Computed values

According to rev-vdW-DF2, RuF* → Ru* + F* on Si-precovered Ru(0001) (15.7 Si/nm²) (1.02 nm² cell) (remark: the barrier may be too high, as the path starts above the reactants' lowest state; the saddle has no imaginary mode on a rigid slab; the layer is metastable; an earlier saddle may be higher) has a Ru-F bond length in the transition state (breaking bond) of 2.72 Å, a net Bader charge of the adsorbate at the transition state of -1.76 e and a ZPVE correction to the forward barrier height of -0.01 eV. At the rev-vdW-DF2 level, the reaction Al(CH3)3* + RuF5* → Al(CH3)3F* + RuF4* on the Al-terminated RuAl(100) surface (remark: DFT didn't follow the whole path) shows a Ru-F bond length in the transition state (breaking bond) of 2.44 Å, a r(Al···F) of the newly forming bond in the transition structure of 4.72 Å, a magnitude of the imaginary frequency at the transition state in the rigid-slab approximation of 290 cm⁻¹, a net Bader charge of the adsorbate at the transition state of -3.60 e and a ZPVE correction to the forward barrier height of -0.05 eV.